Computed values

Q: What does PBE give for NiRuSi4 [P4/mmm]?
A: The density of states within about 0.2 eV of the Fermi level is 0.354 states/eV per atom.

Q: What does r²SCAN give for Al2GaSc3N6 [Amm2]?
A: The lattice constant a is 4.433 Å, the lattice constant b is 3.464 Å, the lattice constant c is 18.55 Å, the density is 3.994 g/cm³ and the mean distance to the nearest neighbour is 1.974 Å.

Q: What does HSE06 give for Cu3CsS2 [P-3m1] (-3% uniaxial strain along [1-100])?
A: The calculated band gap is 2.49 eV.